First-principles data

| Formula | Case | Functional | Remark | TS bond length of the reacting Al–C pair [Å] | TS bond length of the reacting Al–W pair [Å] | TS bond length of the reacting C–W pair [Å] |
|---|---|---|---|---|---|---|
| clean W(110) surface | reaction AlEt3 → AlEt2* + Et* (AlEt3 = triethylaluminium) at a full inhibitor layer of aniline (bound by aniline → C6H6N* + ½ H2; 2.7 per nm²), 1.48 nm² cell | r²SCAN+rVV10 | an unconfirmed saddle | 2.15 | 2.99 | 2.73 |